* Ca2PtAl3 in R-3m, no. 166: SevenNet-0 (machine-learned potential) K_0 81 GPa
* Sc3Ir2Cu in Cmmm, no. 65: DFT (PBEsol) K_0 149 GPa
* Sr4MgZnAs4 in Cm, no. 8: MACE-MPA-0+D3(BJ) (machine-learned potential) K_0 46 GPa
* In4PAsBiSb in Pm, no. 6: optPBE-vdW K_0 40 GPa
* PbSn3Te4 in Cmmm, no. 65: SG4 K_0 48 GPa
* Sc4NiPt3Se14 in R-3m: PET-OMat-S (machine-learned potential) K_0 86 GPa
* Ti4NbRu5 in P4/mmm, no. 123: DFT (PBEsol) K_0 240 GPa
* Sc7Co2S2 in Imm2: PET-OMat-S (machine-learned potential) K_0 82 GPa
* ScGaAl8N10 in C2/m: PET-OMat-S (machine-learned potential) K_0 243 GPa
* Sc2Pt2Ga in Immm, no. 71: MACE-MPA-0 (machine-learned potential) K_0 125 GPa
* BaLaZn2Si2 in P-3m1: MACE-MPA-0 (machine-learned potential) K_0 49 GPa
* MgWRh2 in P4/mmm, no. 123: PET-OMat-S (machine-learned potential) K_0 166 GPa
* Ga2Al4P3Sb3 in P-4m2, no. 115: DFT (PBEsol) K_0 67 GPa
* SrB2C2 in I4/mcm, no. 140: PET-OMAD-S (machine-learned potential) K_0 133 GPa
* Zn2Al3InSi2N8 in C2, no. 5: SevenNet-0+D3(BJ) (machine-learned potential) K_0 195 GPa
* BaCa3O4 in Pm-3m, no. 221: DFT-LDA K_0 110 GPa
* Hf2Zr2C3 in P-1, no. 2: DFT (PBEsol) (remark: doubtful: it relaxed to a cell whose proportions differ from the given one's by over 8%) K_0 187 GPa
* NaPb4B3N6 in Im-3m, no. 229: HSE06 hybrid DFT K_0 81 GPa
* LaScGa2 in P4/mmm, no. 123: HSE06 hybrid DFT K_0 67 GPa
* La4Pd2Ag5 in P2/m, no. 10: DFT (PBEsol) K_0 69 GPa
* TiNi3Si8 in R-3m, no. 166: DFT (PBEsol) K_0 145 GPa
* CaEuFe4Si4 in Cmmm, no. 65: r2SCAN meta-GGA (remark: doubtful: it relaxed to a cell whose proportions differ from the given one's by over 8%) K_0 100 GPa
* Fe3CoNi2Ge3 in Amm2, no. 38: SevenNet-l3i5 (machine-learned potential) K_0 124 GPa
* SrCaLa2Ag2Te6 in Pm, no. 6: r2SCAN meta-GGA K_0 38 GPa